Calculated properties

| compound | system | functional | remark | adsorption-induced change in cell dipole moment, positive with the positive end outward [e Å] | shift in the adsorption energy due to zero-point vibrations [eV] | ΔS_ads^harm at 250 °C, 1 bar [J/(mol K)] |
|---|---|---|---|---|---|---|
| methyl-functionalized amorphous SiO2 (model of SiOCH) with 2.8 Si-CH3/nm² and 1.4 OH/nm² | (tert-butyl)(dimethylamino)dimethylsilane adsorbed, 1.45 nm² supercell | r2SCAN+rVV10 | one patch of a glass that a learned potential made; the slab may have a lower form | 0.37 | 0.06 | -212 |